Computed values

At the r²SCAN level, a neutral copper-on-calcium antisite defect in tetragonal Ca2Cu3NiAs4 (space group P-4m2) (30-atom host supercell) shows a mean density of states in a window of roughly ±0.4 eV centred on EF of 0.392 states/eV per atom.

According to r2SCAN+SOC, tetragonal Hf2Cu2Ga (space group P4/mbm) has a mean density of states in a window of roughly ±0.4 eV centred on EF of 0.540 states/eV per atom.

At the r2SCAN+rVV10 level, niobium substituting for tantalum in hexagonal TaIrCo (space group P63/mmc) (25% Nb doping) shows a mean density of states in a window of roughly ±0.4 eV centred on EF of 0.652 states/eV per atom.

At the HISS level, lithium substituting for calcium in orthorhombic CaCu2O3 (space group Pmmn) (1/8 substitution) (remark: doubtful: the cells may differ in a second way, such as a distortion that only some of them made, so their differences needn't come from the stated change) shows a mean density of states in a window of roughly ±0.4 eV centred on EF of 0.122 states/eV per atom.